DFT results

Q: What does r2SCAN ΔSCF on r2SCAN+rVV10 geometries give for a surface Hf atom (bonded to 6 O, and to Cl of the adsorbate; 1.1 Å below the adsorbate-free surface's top heavy atom) beside intact adsorbed MoO2Cl2 on HfO<sub>2</sub>(001) (monoclinic, hydroxylated, bridging OH at 7.6 nm⁻²) (θ = 0.95 nm⁻²) (remark: its lab check passed, but had no case like this; less sure for a transition metal in a compound)?
A: The Hf 4f7/2 binding energy shift relative to the substrate peak is -0.06 eV, the initial-state Hf 4f7/2 chemical shift referenced to the substrate signal is -0.23 eV and the final-state component of the Hf 4f7/2 CLS (referenced to the substrate line) is 0.17 eV.